Simulation summary

compound; symmetry; system; functional; defect formation energy [eV]
Y2NiGe3; P6/mmm; neutral Ni vacancy, 24-atom cell, from the pure elements; r²SCAN; 0.89
Sr₂Au₃Ag; Cm, no. 8; neutral V_Au defect (site 3 of 3), 24-atom cell, from the pure elements; r²SCAN; 1.38